DFT results

Within HISS, the N-decorated V_O near the interface between Al2O3 and cation-terminated In0.5Ga0.5As(001) (interface 1 (cation-terminated upper (001) face of In0.5Ga0.5As under Al2O3), 0.1 Å into In0.5Ga0.5As) (remark: one site in one model; includes a wider rearrangement of the stack; the same calculation in HSE06 missed its lab check) is found to have an energy of the +1/-1 transition level relative to the valence-band edge of In0.5Ga0.5As of 0.51 eV.